ReB2-type WB2 [P63/mmc] by DFT (r2SCAN) -> calculated density 11.91 g/cm^3, decomposition energy (negative if stable) -37 meV per atom, electronic density of states at the Fermi level N(E$_{F}$) 0.10 per eV per atom; vs lab value: WB2 (hexagonal): density = 12.75 g/cm³